Computed values

With r2SCAN+rVV10//PBE0-D3(BJ), we obtain for the gas-phase reaction WOCl2 → WOCl + Cl (remark: a ground state's spin is unsure) a reaction enthalpy at 298 K of 457.9 kJ/mol.
With r2SCAN-D4//PBE0-D3(BJ), we obtain for the gas-phase reaction ZrEt(NMe2)3 → ZrH(NMe2)3 + C2H4 (remark: not checked against measurements) a reaction enthalpy at 298 K of 120.1 kJ/mol.
Calculations on the gas-phase reaction RhH(CO)4 → Rh(CO)4 + H with CCSD(T)//PBE0-D3(BJ) (remark: not checked against measurements) yield a reaction enthalpy at 298 K of 296.3 kJ/mol.
Calculations on the gas-phase formation of Zn(C2H5)I and C2H6 from Zn(C2H5)2 and HI by protonolysis with PBE0-D3(BJ)//ωB97X-D3(BJ) yield a reaction enthalpy at 298 K of -191.3 kJ/mol.
With ωB97M-V//PBE0-D3(BJ), we obtain for the gas-phase reaction Mg(EtCp)2 + H2O → Mg(EtCp)(OH) + EtCpH (remark: not checked against measurements) a reaction enthalpy at 298 K of 37.0 kJ/mol, a Gibbs energy of reaction at 298 K and 1 bar of 18 kJ/mol, a Gibbs energy of reaction at 500 K and 1 bar of 5 kJ/mol and a Gibbs energy of reaction at 700 K and 1 bar of -8 kJ/mol.
With rev-vdW-DF2//PBE0-D3(BJ), we obtain for the gas-phase reaction Ta((CH3)3CN)(N(CH3)2)3 → TaH((CH3)3CN)(N(CH3)2)2 + CH3NCH2 (remark: not checked against measurements) a reaction enthalpy at 298 K of 175.0 kJ/mol.
Calculations on the insertion reaction ScCl3 + SiF2 → Sc(SiClF2)Cl2 in the gas phase with CCSD(T)//ωB97X-D3(BJ) (remark: the same calculation in ωB97M-V missed its lab check on transition metals' reaction enthalpies; the bond is only partly broken in the product) yield a reaction enthalpy at 298 K of -72.3 kJ/mol.
With PBE0-D3(BJ)//ωB97X-D3(BJ), we obtain for the gas-phase formation of PtHF5 and SiH3SiH2F from PtF6 and Si2H6 via ligand exchange (remark: not checked against measurements; a species has a lower, rearranged form; strong spin-orbit coupling is left out) a reaction enthalpy at 298 K of -209.6 kJ/mol.
With ωB97M-V//ωB97X-D3(BJ), we obtain for the homogeneous gas reaction in which Mo(CO)5 oxidatively adds SiH2Cl2 to afford Mo(SiH2Cl)Cl(CO)5 (remark: this method missed its lab check on transition metals' reaction enthalpies) a reaction enthalpy at 298 K of -17.4 kJ/mol, a Gibbs energy of reaction at 100 °C and 1 bar of 44.0 kJ/mol, a Gibbs energy of reaction at 200 °C and 1 bar of 61.0 kJ/mol, a Gibbs energy of reaction at 300 °C and 1 bar of 77.7 kJ/mol and a Gibbs energy of reaction at 400 °C and 1 bar of 94.4 kJ/mol.
Calculations on the gas-phase reaction Sb(OiPr)3 → SbH(OiPr)2 + Me2CO with ωB97M(2)//PBE0-D3(BJ) (remark: not checked against measurements) yield a reaction enthalpy at 298 K of 111.1 kJ/mol.
With CCSD(T)//ωB97X-D3(BJ), we obtain for the reaction Ta(CH3)3Cl2(g) + SiH4(g) → Ta(SiH3)(CH3)2Cl2(g) + CH4(g) (remark: not checked against measurements) a reaction enthalpy at 298 K of -3.5 kJ/mol.
Calculations on the gas-phase reaction AsH2Et → AsH + C2H6 with ωB97M(2)//PBE0-D3(BJ) (remark: not checked against measurements) yield a reaction enthalpy at 298 K of 127.7 kJ/mol.
Calculations on the gas-phase reaction Rh(C2H4)2Cp → Rh(C2H4)2 + Cp with r2SCAN-D4//PBE0-D3(BJ) (remark: not checked against measurements) yield a reaction enthalpy at 298 K of 336.1 kJ/mol.
With r2SCAN-D4//PBE0-D3(BJ), we obtain for the gas-phase reaction Ir(CH2CHCHCH2)Cp → Ir(CH2CHCHCH)Cp + H (remark: not checked against measurements) a reaction enthalpy at 298 K of 393.1 kJ/mol.
Calculations on the gas-phase reaction Pd(acac)2 + H2 → PdH(acac) + Hacac (acac: acetylacetonato) with ωB97M(2)//PBE0-D3(BJ) (remark: not checked against measurements) yield a reaction enthalpy at 298 K of 158.7 kJ/mol.
With RPBE//PBE0-D3(BJ), we obtain for the gas-phase reaction SiH2(CH3)2 → SiH2CH3 + CH3 (remark: not checked against measurements) a reaction enthalpy at 298 K of 334.7 kJ/mol.
Calculations on the gas-phase reaction Al(C2H5)3 → Al(C2H5) + CH3CH2CH2CH3 with RPBE//PBE0-D3(BJ) (remark: not checked against measurements) yield a reaction enthalpy at 298 K of 101.0 kJ/mol.
With ωB97M(2)//PBE0-D3(BJ), we obtain for the gas-phase reaction BH2(OMe) → BH3 + HCHO (remark: not checked against measurements) a reaction enthalpy at 298 K of 239.9 kJ/mol.
Calculations on the gas-phase reaction CF3CHCHC(CF3)O → CF2CHCHC(CF3)O + F with PBE0-D3(BJ) (remark: not checked against measurements) yield a reaction enthalpy at 298 K of 411.4 kJ/mol and a reaction entropy at 298 K and 1 bar of 147 J/(mol K).
Calculations on the gas-phase reaction ZnH(OMe) → ZnH2 + HCHO with r2SCAN-D4//PBE0-D3(BJ) (remark: not checked against measurements) yield a reaction enthalpy at 298 K of 135.0 kJ/mol.
Calculations on the gas-phase reaction AsH2(iBu) → AsH3 + Me2C=CH2 with ωB97M-V//PBE0-D3(BJ) (remark: not checked against measurements) yield a reaction enthalpy at 298 K of 75.0 kJ/mol, a Gibbs energy of reaction at 298 K and 1 bar of 31 kJ/mol, a Gibbs energy of reaction at 500 K and 1 bar of 0.0 kJ/mol and a Gibbs energy of reaction at 700 K and 1 bar of -30 kJ/mol.
Calculations on the gas-phase formation of Zn(HCOO)(CH3) and CH4 from Zn(CH3)2 and HCOOH by protonolysis with CCSD(T)//ωB97X-D3(BJ) yield a reaction enthalpy at 298 K of -127.0 kJ/mol.
With PBE0-D3(BJ)//ωB97X-D3(BJ), we obtain for the gas-phase ligand exchange Al(CH3CH(CH3)O)(CH3)2 + Zn(C2H5)2 → Al(CH3CH(CH3)O)(C2H5)(CH3) + Zn(C2H5)(CH3) (remark: not checked against measurements) a reaction enthalpy at 298 K of -2.0 kJ/mol.
Calculations on the gas-phase reaction SiH2Br2 + NH3 → SiH2Br(NH2) + HBr with r2SCAN-D4//PBE0-D3(BJ) yield a reaction enthalpy at 298 K of 24.5 kJ/mol.
With r2SCAN-D4//ωB97X-D3(BJ), we obtain for the gas-phase insertion AlCl3 + SiF2 → Al(SiClF2)Cl2 a reaction enthalpy at 298 K of -97.5 kJ/mol.
Calculations on the gas-phase reaction ZnH(OSiMe3) → Zn + SiMe3(OH) with PBE0-D3(BJ) (remark: not checked against measurements) yield a reaction enthalpy at 298 K of 46.4 kJ/mol and a reaction entropy at 298 K and 1 bar of 108 J/(mol K).
With PBE0-D3(BJ), we obtain for the gas-phase reaction WO2F → WOF + O (remark: not checked against measurements) a reaction enthalpy at 298 K of 665.8 kJ/mol and a reaction entropy at 298 K and 1 bar of 141 J/(mol K).
With ωB97M-V//ωB97X-D3(BJ), we obtain for the gas-phase abstraction ScBr3 + H → ScBr2 + HBr (remark: this method missed its lab check on transition metals' reaction enthalpies) a reaction enthalpy at 298 K of 45.3 kJ/mol, a Gibbs energy of reaction at 100 °C and 1 bar of 32.1 kJ/mol, a Gibbs energy of reaction at 200 °C and 1 bar of 28.6 kJ/mol, a Gibbs energy of reaction at 300 °C and 1 bar of 25.3 kJ/mol and a Gibbs energy of reaction at 400 °C and 1 bar of 22.2 kJ/mol.
Calculations on the gas-phase reaction Al(CH3CH2CH2CH2)(CH3)2 → Al(CH3CH2CH2CH2)(CH3) + CH3 with ωB97M-V//PBE0-D3(BJ) (remark: not checked against measurements) yield a reaction enthalpy at 298 K of 360.0 kJ/mol.
With PBE0-D3(BJ), we obtain for the gas-phase reaction Rh(hfac)(C2H4)2 + NH3 → Rh(NH2)(C2H4)2 + Hhfac (hfac: hexafluoroacetylacetonato) (remark: not checked against measurements) a reaction enthalpy at 298 K of 180.3 kJ/mol and a reaction entropy at 298 K and 1 bar of 57 J/(mol K).
With ωB97M(2)//PBE0-D3(BJ), we obtain for the gas-phase reaction CH3CCCCH → CH2CCCCH + H a reaction enthalpy at 298 K of 376.1 kJ/mol.
Calculations on the gas-phase reaction SnI4 + H2O → SnI3(OH) + HI with ωB97M(2)//PBE0-D3(BJ) (remark: not checked against measurements) yield a reaction enthalpy at 298 K of 84.3 kJ/mol.